Simulation summary

## tetragonal ScBa3Ge [P4/nmm]
r²SCAN results
energy of formation: -0.43 eV/atom